Simulation summary

DFT (r2SCAN) gives ScTi₃N₅ (#8) a crystal density of 4.38 g cm⁻³, a formation energy with respect to competing phases of 56 meV/atom and an E_coh of 6.42 eV atom⁻¹.
DFT (r2SCAN) gives Ba₃GaTiN₄ (#2) a crystal density of 5.36 g cm⁻³, a formation energy with respect to competing phases of 37 meV/atom and an E_coh of 4.68 eV atom⁻¹.
DFT (r2SCAN) gives WRu (#51) a crystal density of 16.07 g cm⁻³, an E_coh of 7.03 eV atom⁻¹ and a density of states at the Fermi level of 0.967 per eV per atom.
DFT (r2SCAN) gives ScFe₂Ge (#194) a crystal density of 5.97 g cm⁻³, a formation energy with respect to competing phases of 313 meV/atom, an E_coh of 4.44 eV atom⁻¹ and a density of states at the Fermi level of 0.87 per eV per atom.
r2SCAN+rVV10 gives K₄Mg₂TiIrO₆F₆ (#139) a crystal density of 4.49 g cm⁻³, a formation energy with respect to competing phases of 22 meV/atom and an E_coh of 4.89 eV atom⁻¹.
r2SCAN+rVV10 predicts that CdOI₂ (#7) (no spin) has a crystal density of 5.56 g cm⁻³ and an E_coh of 2.43 eV atom⁻¹.
DFT (r2SCAN) gives Sc₂InN₃ (#107) a crystal density of 4.46 g cm⁻³, a formation energy with respect to competing phases of 57 meV/atom, an E_coh of 5.57 eV atom⁻¹ and a density of states at the Fermi level of 0.09 per eV per atom.
r2SCAN+rVV10 gives NbCo₃P₂ (#11) a crystal density of 7.94 g cm⁻³, a formation energy with respect to competing phases of 56 meV/atom, an E_coh of 5.45 eV atom⁻¹ and a density of states at the Fermi level of 0.42 per eV per atom.